DFT results

Compound  System  Method  Remark  Result
reaction Al(CH3CH(CH2)CH3)I2* → Al(CH3CH(CH2)CH3)I* + I* on Al/Cu-terminated η2-CuAl(001) (axes b < c < a)  -  r2SCAN+rVV10//rev-vdW-DF2  this method puts whole depositions too far uphill  energy of reaction with all species adsorbed separately 0.34 eV
HI* → H* + I* on PF3-precovered Mo(110) (3.6 PF3/nm²)  1.12 nm² surface supercell  optB88-vdW//rev-vdW-DF2  not checked against measurements  energy of reaction with all species adsorbed separately -2.36 eV
nitrogen loss from adsorbed CH3N (CH3N* → CH3* + N*) on the Ni/Si-terminated NiSi(010) slab with bulk axes b < a < c  -  RPBE//rev-vdW-DF2  not checked against measurements  energy of reaction with all species adsorbed separately -0.34 eV
reaction Hf(N(CH3)2)4* + H* → Hf(N(CH3)2)3* + HN(CH3)2* on Hf/N-terminated HfN(100)  -  optB88-vdW//rev-vdW-DF2  this method puts whole depositions too far uphill  energy of reaction with all species adsorbed separately 0.40 eV
amorphous Y2Si2O7  reaction Si-O + HF → Si-F + H-O of one molecule with one Si-O bond, at one 1.61 Å bond picked for a low transition state, with the attacked Si bonded to 4 O, and the leaving O to 1 Si and 2 Y at angles of 88° and 141° to the bond  rev-vdW-DF2 on r2SCAN+rVV10 geometries  the same calculation in r2SCAN+rVV10 missed its lab check on reaction energies; a learned potential made the glass; other bonds change too; the search is unsure in glasses with a metal; the molecule splits at another bond first; the attacked bond doesn't fully break  reaction energy relative to the gas-phase molecule and the pristine glass (negative = exothermic) -0.34 eV
amorphous MgAl2O4  reaction Mg-O + HF → Mg-F + H-O of one molecule with one Mg-O bond, mean over 3 typical bonds  rev-vdW-DF2 on r2SCAN+rVV10 geometries  the same calculation in r2SCAN+rVV10 missed its lab check on reaction energies; a learned potential made the glass; the search is unsure in glasses with a metal; many such bonds gave no path  reaction energy relative to the gas-phase molecule and the pristine glass (negative = exothermic) -0.55 eV
amorphous Zr2Al2O7  reaction Zr-O + HBr → Zr-Br + H-O of one molecule with one Zr-O bond, at one 2.17 Å bond picked as typical, with the attacked Zr bonded to 8 O, and the leaving O to 1 Al and 2 Zr at angles of 97° and 112° to the bond  PBE0-D3(BJ) on r2SCAN+rVV10 geometries  the same calculation in r2SCAN+rVV10 missed its lab check on reaction energies; a learned potential made the glass; other bonds change too; the search is unsure in glasses with a metal; the molecule splits at another bond first; the attacked bond doesn't fully break  reaction energy relative to the gas-phase molecule and the pristine glass (negative = exothermic) 2.07 eV
MoH2* + H* → MoH* + H2* step on the (110) facet of tetragonal-phase MoSi2 with Mo/Si termination  -  rev-vdW-DF2  this method puts whole depositions too far uphill  energy of reaction with all species adsorbed separately 0.62 eV
fluorinated rutile SnO2 (110) facet with 9.3 × 10¹⁴ F atoms/cm²  ligand transfer F* + AlCl2(CH3) → Cl* + AlFCl(CH3), which hands Cl to a top Sn atom (originally bonded to 5 O and 1 F), surface unit cell of 1.29 nm²  HSE06-D3(BJ)//r2SCAN+rVV10  not checked against measurements; sensitive to the slab's thickness; the product has a lower form  ΔE_r from isolated reactants to desorbed products 1.25 eV; desorption energy of the gaseous reaction product 2.95 eV
Al(acac)(CH3)2* → Al(acac)(CH3)* + CH3* step on rhodium (100)  acac: acetylacetonate  RPBE//rev-vdW-DF2  this method puts whole depositions too far uphill  energy of reaction with all species adsorbed separately -0.58 eV
the reaction Zr(CH3CH(CH2)CH3)CpCl2* → Zr(CH3C(CH2)CH3)CpCl2* + H* on Al-terminated D023-ZrAl3(110)  -  r2SCAN+rVV10//rev-vdW-DF2  this method puts whole depositions too far uphill; a bond is so stretched that an adsorbate may be little more than its pieces  energy of reaction with all species adsorbed separately 0.20 eV
loss of one H atom from adsorbed CHOH to the surface, forming HCO* and H*, on Si-terminated Mo5Si3(110)  -  rev-vdW-DF2  not checked against measurements  energy of reaction with all species adsorbed separately -0.72 eV
decomposition of surface-bound CH3N(CH3)CH2CHN(CH3)CH3 to surface-bound CH3N(CH3)CHCH2 and N(CH3)2 on aluminum-terminated NiAl(100)  -  RPBE//rev-vdW-DF2  not checked against measurements  energy of reaction with all species adsorbed separately -1.63 eV
Mo(NH3)I2*-to-Mo(NH2)(HI)I* conversion on Mo/N-terminated beta-Mo2N(001)  -  rev-vdW-DF2  this method puts whole depositions too far uphill  energy of reaction with all species adsorbed separately 1.24 eV
Si(110) with one H on each top Si atom  etch step (*Si)(*SiH)SiCl2 + Cl(g) → (*SiH)SiCl3 + *Si• (Cl• breaking the Si-Si back bond; once the site has reacted with 1 HCl), surface unit cell of 1.25 nm²  HSE06-D3(BJ)//r2SCAN+rVV10  not checked against measurements; other bonds change too; without the halogen atom's spin-orbit coupling  energy of the product relative to the separated reactants -3.00 eV
Ta2O5 with an amorphous structure  reaction Ta-O + CH3OH → Ta-OCH3 + H-O of one molecule with one Ta-O bond, attack on the Ta of one TaO6 unit, at a 1.97 Å bond selected for a low-lying TS and product, leaving O shared by 2 Ta at an angle of 171°  rev-vdW-DF2 on r2SCAN+rVV10 geometries  the same calculation in r2SCAN+rVV10 missed its lab check on reaction energies; a learned potential made the glass; other bonds change too; the search is unsure in glasses with a metal; the attacked bond doesn't fully break  reaction energy relative to the gas-phase molecule and the pristine glass (negative = exothermic) -0.39 eV
hydroxylated α-cristobalite SiO2(101) (single silanols, 4.9 OH/nm²)  reaction Zn-O-H* + TiCl4 → Zn-O-TiCl3* + HCl (next cycle's ligand exchange; following O-H* + ZnMe2 → O-ZnMe* + CH4 and then O-ZnMe* + H2O → O-Zn(OH)* + CH4; the grafted Zn is bonded to one O and one OH of the surface), 1.63 nm² surface cell  HSE06-D3(BJ)//r2SCAN+rVV10  not checked against measurements; other bonds change too  ΔE from infinitely separated reactants to infinitely separated products -0.58 eV; reaction energy ΔE from non-interacting reactants to adsorbed products, desorption not included -0.89 eV; ΔE for desorption of the volatile product 0.31 eV
the reaction Al(CH3)2Cl* → Al(CH3)2* + Cl* on Al-terminated Al3Ta(110) precovered with 17.2 Al per nm²  1.4 nm² cell  RPBE//rev-vdW-DF2  this method puts whole depositions too far uphill  energy of reaction with all species adsorbed separately 0.06 eV
amorphous La2Si2O7  reaction La-O + CH3OH → La-OCH3 + H-O of one molecule with one La-O bond, at one 2.16 Å bond picked for a low transition state and for a low product, with the attacked La bonded to 6 O, and the leaving O to 3 La at angles of 127° and 138° to the bond  r2SCAN on r2SCAN+rVV10 geometries  the same calculation in r2SCAN+rVV10 missed its lab check on reaction energies; a learned potential made the glass; other bonds change too; the search is unsure in glasses with a metal; the attacked bond doesn't fully break  reaction energy relative to the gas-phase molecule and the pristine glass (negative = exothermic) -0.66 eV
Si3H8* → SiH3SiH2* + SiH3* over CoSi(100) terminated by Co and Si, acac precoverage 2.6 nm⁻²  1.56 nm² cell, acac: acetylacetonate  RPBE//rev-vdW-DF2  not checked against measurements; an adsorbate has partly split; it may split as it lands  energy of reaction with all species adsorbed separately 0.25 eV
Cu(C2H5)(ads) → Cu(C2H4)(ads) + H(ads) on Al/Cu-terminated θ-CuAl2(101)  -  optB88-vdW//rev-vdW-DF2  this method puts whole depositions too far uphill  energy of reaction with all species adsorbed separately 0.34 eV
hydrogenated amorphous silicon carbide (a-SiC:H, 42 at.% H, Si40C44H60 cell)  reaction Si-H + HBr → Si-Br + H2 of one molecule with one Si-H bond, lowest among the bonds of this kind examined  rev-vdW-DF2 on r2SCAN+rVV10 geometries  the same calculation in r2SCAN+rVV10 missed its lab check on reaction energies; the glass is a bond-switching model  overall reaction energy from the separated molecule and glass to the reacted glass and gaseous by-product (negative if exothermic) -1.07 eV
Ti(CH3CH(CH3)O)3(a) → Ti(CH3CH(CH3)O)2(a) + CH3CH(CH3)O(a) on Ti5Si3(0001), Si/Ti-terminated  -  optB88-vdW//rev-vdW-DF2  this method puts whole depositions too far uphill; the program warned about an electronic state  energy of reaction with all species adsorbed separately -0.58 eV
Pt(CH3)(CO)2* dissociation into Pt(CH3)(CO)* and CO* on Pt(111)  -  optB88-vdW//rev-vdW-DF2  this method puts whole depositions too far uphill; a ligand is bound by another atom than usual  energy of reaction with all species adsorbed separately -0.30 eV
SrTiO3 with an amorphous structure  reaction Ti-O + HCl → Ti-Cl + H-O of one molecule with one Ti-O bond, lowest among the bonds of this kind examined  r2SCAN on r2SCAN+rVV10 geometries  the same calculation in r2SCAN+rVV10 missed its lab check on reaction energies; a learned potential made the glass; the search is unsure in glasses with a metal; the attacked bond doesn't fully break; includes a lasting rearrangement of the glass  reaction energy relative to the gas-phase molecule and the pristine glass (negative = exothermic) -1.19 eV
loss of one H atom from adsorbed CH3CHCHC(CH3)O to the surface, forming CH3CCHC(CH3)O* and H*, on Al-terminated Ni2Al3(10-11)  -  optB88-vdW//rev-vdW-DF2  not checked against measurements  energy of reaction with all species adsorbed separately 0.39 eV
Ta3N5 with an amorphous structure  reaction Ta-N + CH3OH → Ta-OCH3 + H-N of one molecule with one Ta-N bond, at one representative 2.2 Å Ta–N bond, attacked Ta coordinated by 6 N, leaving N by 4 Ta at 97°, 112° and 122° to that bond  r2SCAN+rVV10  this method missed its lab check on reaction energies; a learned potential made the glass; other bonds change too; the search is unsure in glasses with a metal; the molecule splits at another bond first  reaction energy relative to the gas-phase molecule and the pristine glass (negative = exothermic) 3.83 eV
dissociation of adsorbed Ru(C2H5)Cl(CO)3 into adsorbed Ru(C2H4)Cl(CO)3 and H on the Al/Ru-terminated RuAl(110) surface  -  rev-vdW-DF2  this method puts whole depositions too far uphill; a ligand is bound by another atom than usual  energy of reaction with all species adsorbed separately -0.38 eV
fluorinated α-Al2O3(0001), with 10.2 F per nm²  ligand transfer F* + Ga(CH3)3 → CH3* + GaF(CH3)2, which hands CH3 to a top Al atom (originally bonded to 2 O and 2 F), 1.37 nm² cell  RPBE//r2SCAN+rVV10  not checked against measurements; the starting site has a lower form  ΔE_r from isolated reactants to desorbed products 0.31 eV
4H-SiC(0001), with one H on each top Si atom  etch step (*C)3Si• + Cl2(g) → (*C)3SiCl + Cl(g) (the dangling bond taking Cl from Cl2), 0.98 nm² cell  RPBE//r2SCAN+rVV10  not checked against measurements; on the hexagonally stacked one of this polytype's two terraces; without the halogen atom's spin-orbit coupling  relative energy of the separated products (separated reactants = 0) -1.67 eV; adsorbed product complex energy with respect to the isolated reactants -1.78 eV
ZnF2(110)  ligand transfer F* + AlCl(CH3)2 → Cl* + AlF(CH3)2, which hands Cl to a top Zn atom (originally bonded to 5 F; already with 1 Cl in place of as many F), 1.65 nm² cell  rev-vdW-DF2//r2SCAN+rVV10  not checked against measurements  overall reaction energy for the lowest-energy surface structure found, separated reactants to separated products -0.50 eV
reaction MoO2Cl2* + Si* → MoO2Cl* + SiCl* on Si-terminated Mo3Si(110) precovered with 11.8 O per nm²  1.35 nm² surface supercell  r2SCAN+rVV10//rev-vdW-DF2  this method puts whole depositions too far uphill; the surface itself rearranges; the layer rearranges into a higher form than its reference, and a lower one may exist; it may split as it lands; an adsorbed state may be short-lived; the layer has a lower arrangement that the search missed  energy of reaction with all species adsorbed separately -1.28 eV